With r²SCAN+rVV10, we obtain for HfO2 in the antipolar Pbca phase with Mo substituting on 6.25% of cation sites and cation vacancies on 3.12% of cation sites compensating the charge (stress-free, one quasi-random Hf29Mo2O64 cell) a cell volume per cation of 32.62 Å3.
Calculations on Si on Ga's site next to a vacancy of O in InGaZnO4 (P2/m) (Ga and Zn ordered in rows, charge +1, C1 but nearly Cs symmetry, local vibrational mode: the 4th highest of 4, mostly of atoms other than the defect's Si) with r2SCAN (remark: its lab check passed, but had no case like this) yield a mode frequency (harmonic) of 814 cm-1 and a harmonic vibrational frequency with silicon-30 substituted for the defect's silicon-28 atom of 812 cm-1.
Calculations on S on a lattice site (S_C) in C (#227) with r²SCAN with HSE06 band edges (remark: an unsure finite-size correction; the host's gap may be too narrow) yield a (+2/+1) defect level above the top of the valence band of 2.55 eV and a (+2/+1) defect level below the bottom of the conduction band of 2.75 eV.
Calculations on the N–F complex (N_O–F_O) in c-In2O3 (charge +1, spin 1/2, about C1 symmetry, nucleus: In with 5 O at 2.09 to 2.21 Å and 1 N at 2.54 Å, 2.54 Å from the atom with the most spin) with DD-PBE0 on HSE06 geometries (remark: the isotropic part lacks core polarization) yield a Fermi contact hyperfine parameter a of ¹¹⁵In of -191 MHz and an axial component of the ¹¹⁵In hyperfine tensor, (A∥ − a_iso)/2 of 12.7 MHz.
With HSE06-D3(BJ)//r²SCAN+rVV10, we obtain for the reaction [C5H9O2]* + Ru(tmm)(CO)3 → [C5H9O2]Ru(tmm)(CO)2* + CO (Ru(tmm)(CO)3 = tricarbonyl(trimethylenemethane)ruthenium) at a full inhibitor layer of pivalic acid (bound by tBuCOOH + OH* → C5H9O2* + H2O; 0.7 per nm²) on methylated a-SiO2 (SiOCH model) with 2.8 Si-CH3 and 1.4 OH per nm² (1.45 nm² cell) (remark: not checked against measurements; an unconfirmed saddle; one patch of a glass that a learned potential made; the slab may have a lower form) a TS energy relative to separated reactants of 1.56 eV and a surface reaction barrier starting from the adsorbed state of 2.19 eV.
With RPBE, we obtain for SiC (#216) (in tension along [100], other stresses relaxed) a true stress at 1% elongation of 3.22 GPa, a true stress at 2.5% elongation of 8.19 GPa, a true stress at 5% elongation of 16.8 GPa, a true stress at 7.5% elongation of 25.6 GPa, a true stress at 10% elongation of 34.4 GPa and a true stress at 12.5% elongation of 43.0 GPa.
Calculations on a Zn atom (neighbours O at 1.93, 1.94 and 2.02 Å; H at 1.65 Å; nearest metal Zn at 2.99 Å; 1.65 Å from the defect) at an O vacancy holding one H (charge -1; as H on metal; the missing O was bonded to 1 Ga and 2 Zn; nearest metals Zn at 2.0 Å, Zn at 2.0 Å, Ga at 2.1 Å, In at 2.6 Å and Ga at 3.3 Å) in amorphous In-Ga-Zn oxide (In:Ga:Zn = 5:1:3) with LAK on r²SCAN geometries (remark: such values missed their lab check; a learned potential made the glass; metals trap two of the electrons, and in HSE06 such forms are almost never as stable as charge +1) yield a QCC C_Q for Zn-67 of -18.7 MHz and a quadrupolar asymmetry parameter η_Q of 0.56.
With harmonic transition-state theory on r²SCAN+rVV10//rev-vdW-DF2, we obtain for CCHCHCHC* → CHCHCHC* + C* on Ir(111) (remark: the same calculation in rev-vdW-DF2 missed its lab check on barriers) a log10(k_1/s⁻¹), forward step, T = 200 °C of -4.8, a log10(k_1/s⁻¹), forward step, T = 300 °C of -1.8, a log10(k_1/s⁻¹), forward step, T = 400 °C of 0.3 and a log10 k_b (s⁻¹ per site, unit coverages) at 300 °C of 2.5.
Calculations on the O impurity in the coherent twin boundary (Σ3 [1-10](111) symmetric tilt) of FCC Cu (1.51 solute atoms per nm²) with PBEsol (remark: the same calculation in r2SCAN missed its lab check) yield a segregation energy at the most favorable segregation site, referenced to the lowest-energy bulk Cu site (negative means segregation is favorable) of -0.09 eV.
Calculations on interstitial H in amorphous Ga-Zn oxide (Ga:Zn = 1:1) (Fermi level at the conduction band minimum, against ½H2) with HSE06 (relaxed in HSE06) (remark: a learned potential made the glass; the activation energy is too high, to judge by measurements) yield a standard deviation across samples of the minimum formation energy plus long-range diffusion barrier, charge +1 of 0.08 eV.
With r2SCAN, we obtain for Pca2₁ ZrO2 with 6.25% Gd on cation sites, compensated by vacancies on 1.56% of O sites ((001) film at -2% biaxial strain, one quasi-random Zr30Gd2O63 cell, single domain, axis 1 the long one and 3 along the polarization as counted from fluorite) (remark: not checked against measurements; functionals disagree widely) an effective d33 of a film clamped by its substrate, along the film normal of -0.22 pm/V.
Calculations on the Zn–C complex (Zn_Si–C_Si) in Si-I (net spin 2 μB at charge 0 and 1 μB at charge -1) with DD-r²SCAN (remark: the spin is unsure; such barriers missed their lab check, and real ones can be far lower) yield a non-radiative electron-capture barrier by Marcus theory, starting from charge state 0 of 0.84 eV and a Marcus barrier for valence-band hole capture by the -1 charge state of 0.07 eV.